Formula; Symmetry; Method; Remark; Alloy formation enthalpy from the Fm-3m parent compounds NaH and LiH [meV per atom]
NaLiH2; P4/mmm; PET-MAD-S 1.6+D3(BJ) (machine-learned potential); doubtful: the cell and its end members may not have kept one structure; 67.22